First-principles data

We ran PET-OMat-S (machine-learned potential) on LiFeS2 (lithium iron sulfide) [C2/m, no. 12] (-1.5% equibiaxial strain in (001)) and found that its energy relative to the unstrained cell is 4.148 meV/atom and its mean in-plane stress, positive in tension is -3.155 GPa.

When SnSi5 (tin silicide) [P21/m, no. 11] (+2% (001) biaxial strain, out-of-plane dimension fixed) is calculated with GFN1-xTB (tight binding), the energy relative to the unstrained cell is 10.32 meV/atom and the mean in-plane stress, positive in tension is 3.342 GPa.

We ran LDA on Na2H2OS [Pm, no. 6] (+0.8% [001] uniaxial strain) and found that its energy relative to the unstrained cell is 0.044 meV/atom and its uniaxial stress, positive in tension is 0.188 GPa.

We ran PBE on a nanosheet of InSe (indium selenide) (both in-plane lattice constants changed by +1%) and found that its energy relative to the unstrained cell is 0.933 meV/atom and its mean in-plane stress, positive in tension is 0.619 N/m.

When Na2TaNbO6 [R3] (-1% biaxial strain in the (0001) plane) is calculated with PBEsol, the energy relative to the unstrained cell is 2.153 meV/atom and the mean in-plane stress, positive in tension is -2.666 GPa.

When TiPdSi2 (titanium palladium silicide) [Pmn21, no. 31] (-3% equibiaxial strain in (001)) is calculated with PET-OMat-S (machine-learned potential), the energy relative to the unstrained cell is 21.35 meV/atom and the mean in-plane stress, positive in tension is -8.114 GPa.

When TaSbO5 [Pm, no. 6] (+1.2% [010] uniaxial strain) is calculated with MACE-MPA-0 (machine-learned potential) (remark: doubtful), the energy relative to the unstrained cell is 3.684 meV/atom and the uniaxial stress, positive in tension is 6.763 GPa.

We ran PW91 on intermetallic NiAgAl2 [R3m, no. 160] (+1.5% equibiaxial strain in (0001)) (remark: doubtful) and found that its energy relative to the unstrained cell is 4.144 meV/atom.

We ran PET-MAD-S 1.6 (machine-learned potential) on ilmenite SnCdO3 (+4.5% (11-20) biaxial strain, out-of-plane dimension fixed) and found that its energy relative to the unstrained cell is 47.82 meV/atom and its mean in-plane stress, positive in tension is 11.71 GPa.

We ran rigid-ion Morse (force field) on pyrite-type SnO2 [Pa-3, no. 205] (+2% (111) biaxial strain, out-of-plane dimension fixed) and found that its energy relative to the unstrained cell is 14.04 meV/atom and its mean in-plane stress, positive in tension is 9.615 GPa.

When ordered PbS0.5Se0.5 [R-3m, no. 166] (+3% equibiaxial strain in (0001)) is calculated with PBE, the energy relative to the unstrained cell is 11.19 meV/atom and the mean in-plane stress, positive in tension is 2.086 GPa.

When HfTiSi2 [Pmn21] (-1.5% biaxial strain in the (001) plane) is calculated with PET-OMAD-S (machine-learned potential), the energy relative to the unstrained cell is 6.993 meV/atom and the mean in-plane stress, positive in tension is -4.917 GPa.

We ran MEAM (force field) on hcp Co [P63/mmc, no. 194] (-1.2% equibiaxial strain in (0001)) and found that its energy relative to the unstrained cell is 3.866 meV/atom and its mean in-plane stress, positive in tension is -4.786 GPa.

We ran PET-OMat-S (machine-learned potential) on tetragonal WSi2 (-2.25% equibiaxial strain in (100)) and found that its energy relative to the unstrained cell is 20.60 meV/atom and its mean in-plane stress, positive in tension is -11.24 GPa.

When zinc-blende InN (+3% equibiaxial strain in (111)) is calculated with PET-MAD-S 1.6 (machine-learned potential), the energy relative to the unstrained cell is 23.46 meV/atom and the mean in-plane stress, positive in tension is 7.659 GPa.

When ordered CsTa0.5Nb0.5O3 [Pmm2, no. 25] (-1.2% equibiaxial strain in (001)) is calculated with PBE, the energy relative to the unstrained cell is 3.256 meV/atom and the mean in-plane stress, positive in tension is -2.218 GPa.

When ordered Ga0.25Al0.75As [Amm2, no. 38] (+1.2% equibiaxial strain in (100)) is calculated with GFN1-xTB (tight binding), the energy relative to the unstrained cell is 2.314 meV/atom and the mean in-plane stress, positive in tension is 1.386 GPa.

When Na2Zn2O3 [P21/c] (-1.2% biaxial strain in the (100) plane) is calculated with CHGNet 0.3.0 (machine-learned potential), the energy relative to the unstrained cell is 1.087 meV/atom and the mean in-plane stress, positive in tension is -1.103 GPa.

We ran PBE on Lu [P63/mmc, no. 194] (-0.75% [0001] uniaxial strain) (remark: doubtful) and found that its energy relative to the unstrained cell is 0.659 meV/atom.

We ran PBEsol on cubic Rb2SiF6 (ε = +1% along [001], all other strain components zero) and found that its energy relative to the unstrained cell is 0.123 meV/atom and its uniaxial stress, positive in tension is 0.336 GPa.

We ran CHGNet 0.3.0 (machine-learned potential) on AgNi [P4/mmm] (+2.4% uniaxial strain along [001], other dimensions held) and found that its energy relative to the unstrained cell is 4.462 meV/atom and its uniaxial stress, positive in tension is 3.796 GPa.

When HfZr2S5Se [P3m1] (+4.5% shear strain between [1-100] and [11-20]) is calculated with PET-OMat-S+D3(BJ) (machine-learned potential), the energy relative to the unstrained cell is 7.051 meV/atom and the shear stress is 2.306 GPa.

We ran PBE on cubic ZnS (-2.4% [110] uniaxial strain) and found that its energy relative to the unstrained cell is 3.359 meV/atom and its uniaxial stress, positive in tension is -2.220 GPa.

When intermetallic MnCoSn2 [Fm-3m, no. 225] (-0.8% equibiaxial strain in (111)) is calculated with PBEsol (remark: not the ground state; doubtful), the energy relative to the unstrained cell is -3.268 meV/atom.